| crystal | space group | system | functional | result | experiment |
|---|---|---|---|---|---|
| PdNi2Ge4 | R-3m | +4.5% biaxial strain in the (0001) plane, other dimensions held | vdW-DF-C09 | electronic DOS in a window of about ±0.2 eV centered on the Fermi energy 0.393 states/eV per atom | - |
| Heusler Co$_{2}$MnGa | Fm-3m | - | N12 | electronic DOS in a window of about ±0.2 eV centered on the Fermi energy 0.529 states/eV per atom; Fermi-surface average of v$_{F}$ 1.810 10⁵ m/s; spin polarization around the Fermi energy 77.13 %; largest local magnetic moment (spin contribution) 2.610 μ_B | ordered moment = 3 μB (L21, for Mn) |
| Co$_{2}$CdGe$_{2}$ | P-3m1 | - | HSE06 | electronic DOS in a window of about ±0.2 eV centered on the Fermi energy 0.512 states/eV per atom; elastic stiffness coefficient c$_{11}$ 99.26 GPa; elastic stiffness coefficient c$_{12}$ 25.07 GPa; elastic stiffness coefficient c$_{13}$ 169.6 GPa; elastic stiffness coefficient c$_{33}$ 268.4 GPa; elastic stiffness coefficient c$_{44}$ 24.43 GPa | - |
| ZrPt$_{4}$Sn | F-43m | keeping the ZrNi$_{4}$Sn lattice | LDA+SOC | electronic DOS in a window of about ±0.2 eV centered on the Fermi energy 0.322 states/eV per atom | - |
| CoRh$_{4}$Ti$_{5}$ | P4/mmm | - | r²SCAN+rVV10 | electronic DOS in a window of about ±0.2 eV centered on the Fermi energy 1.212 states/eV per atom | - |
| Sn$_{5}$Ge$_{2}$Pb$_{3}$ | Imm2 | - | PBEsol | electronic DOS in a window of about ±0.2 eV centered on the Fermi energy 0.203 states/eV per atom | - |
| CaScSe$_{2}$ | P4/mmm | - | SG4 | electronic DOS in a window of about ±0.2 eV centered on the Fermi energy 0.390 states/eV per atom; Fermi-surface average of v$_{F}$ 5.929 10⁵ m/s | - |
| Y$_{2}$Ni$_{6}$B | Fm-3m | - | vdW-DF | electronic DOS in a window of about ±0.2 eV centered on the Fermi energy 0.690 states/eV per atom | - |
| TaIrZn | Imm2 | - | SOGGA | electronic DOS in a window of about ±0.2 eV centered on the Fermi energy 0.566 states/eV per atom; Fermi-surface average of v$_{F}$ 4.737 10⁵ m/s; free-carrier plasma energy averaged over all directions 4.917 eV; direction-averaged resistivity scaling figure of merit (ρ$_{0λ}$) 10.74 10⁻¹⁶ Ω m² | - |
| L21 MnCo$_{2}$Al | - | +2.4% (111) biaxial strain | LDA | electronic DOS in a window of about ±0.2 eV centered on the Fermi energy 0.571 states/eV per atom; Fermi-surface average of v$_{F}$ 1.624 10⁵ m/s; spin polarization around the Fermi energy 65.62 %; largest local magnetic moment (spin contribution) 2.858 μ_B; ΔE vs. the undeformed cell 19.48 meV atom⁻¹; ⟨σ$_{∥}$⟩ (tension positive) 11.44 GPa | - |
| Si4GeC3 | P-43m | +1.6% biaxial strain in the (001) plane | r²SCAN+D3(BJ) | electronic DOS in a window of about ±0.2 eV centered on the Fermi energy 0.120 states/eV per atom; ΔE vs. the undeformed cell 6.265 meV atom⁻¹; ⟨σ$_{∥}$⟩ (tension positive) 4.953 GPa | - |
| Au5Sn | R32 | +1.5% uniaxial strain along [0001], other dimensions held | HSE06 | electronic DOS in a window of about ±0.2 eV centered on the Fermi energy 0.209 states/eV per atom; ΔE vs. the undeformed cell 2.167 meV atom⁻¹; uniaxial stress σ (positive in tension) 2.515 GPa | - |